Simulation summary

LDA predicts that BaZrO₃ perovskite with 1 Zr on Ba sites and 1 barium vacancy per 8 f.u. (energetically lowest arrangement found, zero-stress geometry, Pmm2, pseudocubic a ≤ b ≤ c (a shortest, c longest)) (remark: not checked against measurements; includes local shifts around the defects) has an average Zr polar off-centering along a of 0.000 angstrom, a mean Zr polar displacement along the b axis of 0.000 angstrom and an average c-axis polar displacement of zirconium atoms of 0.176 angstrom.